SrAgIn [Imm2] (-2.25% biaxial strain in the (001) plane) was studied in r2SCAN, where its density of states within about 0.2 eV of the Fermi level equals 0.587 states/eV per atom, its energy relative to the unstrained cell equals 6.342 meV/atom and its mean in-plane stress, positive in tension equals -1.527 GPa. Within PBEsol, CaPd2AgZn2 [P-3m1] is found to have a density of states within about 0.2 eV of the Fermi level of 0.404 states/eV per atom, a shear modulus (Hill average) of 28.16 GPa, a Young's modulus (Hill average) of 75.05 GPa, an elastic constant C11 of 159.9 GPa, an elastic constant C12 of 95.02 GPa and an elastic constant C13 of 49.49 GPa. Na2Bi2O2SSe [P4mm] was studied in r2SCAN+D4 (remark: without LO-TO splitting), where its highest zone-center phonon equals 453 cm⁻¹. Within HSE06, RbNaSn2Cl6 [R3] is found to have a calculated smallest direct gap of 4.094 eV. Within r2SCAN, As3 Ca4 Cu4 Sb1 [I4mm] is found to have a density of states within about 0.4 eV of the Fermi level of 0.083 states/eV per atom. Ba1 Li1 Sb1 [P-6m2] was studied in PET-MAD-S 1.6 (machine-learned potential) (remark: without LO-TO splitting), where its highest zone-center phonon equals 332 cm⁻¹. Within HSE06, TiSiC2 [P-4m2] (+2.4% uniaxial strain along [100], other dimensions held) is found to have a calculated band gap of 1.7 eV. Nb1 Pt3 Ru6 Ta2 [C2/m] (at 6 GPa) was studied in r2SCAN+rVV10+SOC, where its calculated band gap equals 0.0 eV. As1 Ga6 N2 P2 Sb1 [P1] was studied in MACE-MPA-0 (machine-learned potential), where its shear modulus (Hill average) equals 33.70 GPa, its Young's modulus (Hill average) equals 86.25 GPa, its Poisson's ratio (Hill average) equals 0.280, its Vickers hardness (empirical estimate) equals 5.089 GPa, its longitudinal speed of sound in a polycrystal equals 4.634 km/s and its transverse speed of sound in a polycrystal equals 2.563 km/s. chalcopyrite cadmium silicon arsenide (+2% equibiaxial strain in (100)) was studied in PBEsol (remark: without LO-TO splitting), where its highest zone-center phonon equals 370 cm⁻¹. Within rVV10, Hf1 S4 Sn1 [P-3m1] (1/1 superlattice) (remark: doubtful) is found to have a mean lattice thermal conductivity at 300 K of 8.021 W/(m K) and a mean lattice thermal conductivity at 300 K with a single isotope of each element of 8.131 W/(m K). Within revPBE0, Ca3 Hf2 O7 [I4/mmm] is found to have a volume of 14 Å³ per atom.